First-principles data

When ScAgSe2 (C2/m, monoclinic) is calculated with optB86b-vdW, the conduction-band effective mass is 0.83 m_0.
We ran HSE06+D3(BJ) on C12H4F4Br2O2 (P-1, triclinic) (remark: doubtful) and found that its conduction-band effective mass is 2.27 m_0.
We ran HSE06+D3(BJ) on C2N2O6S2 (C2/c, monoclinic) (at 6 GPa) and found that its conduction-band effective mass is 2.79 m_0.
We ran PBEsol+D3(BJ) on C4H4O2 (P2_1, monoclinic) (at 1 GPa) and found that its conduction-band effective mass is 1.77 m_0.
We ran rVV10 on PbSnS2 (Amm2, orthorhombic) (+1% biaxial strain in the (001) plane, other dimensions held) and found that its conduction-band effective mass is 0.16 m_0.
When Al5Sb3Se3 (Pmm2, orthorhombic) (+2.4% uniaxial strain along [010]) is calculated with GGA-PBEsol, the conduction-band effective mass is 0.19 m_0.
When monoclinic aluminum orthoniobate (+1.6% uniaxial strain along [010]) is calculated with AM05, the conduction-band effective mass is 1.23 m_0.
When Pb2CdS2Se (Imm2) is calculated with TASK (remark: doubtful), the conduction-band effective mass is 0.26 m_0.
When Sn3As4 (P-43m, cubic) (at 1 GPa) is calculated with GGA-PBEsol, the conduction-band effective mass is 0.25 m_0.
When Rb2KCu3As2 (R-3m, rhombohedral) is calculated with r2SCAN+D3(BJ), the conduction-band effective mass is 0.47 m_0.
When In3VO7 (R3m, rhombohedral) is calculated with HSE06 hybrid DFT, the conduction-band effective mass is 0.68 m_0.
When Ge2H4O2SSe (Pc, monoclinic) is calculated with r2SCAN+D3(BJ), the conduction-band effective mass is 0.76 m_0.
When Ga2BN3 (Imm2, orthorhombic) (at 5 GPa) is calculated with GGA-PBEsol, the conduction-band effective mass is 0.30 m_0.
We ran BEEF-vdW on Cs2ZnSi (Cmcm, orthorhombic) and found that its conduction-band effective mass is 0.61 m_0.
We ran GGA-PBEsol on a two-dimensional structure of As4S3Te3 (+1.5% biaxial strain in its plane) and found that its conduction-band effective mass is 0.11 m_0.
When C10H10Br2N2Pd (C2/m) is calculated with rVV10 (remark: doubtful), the conduction-band effective mass is 1.29 m_0.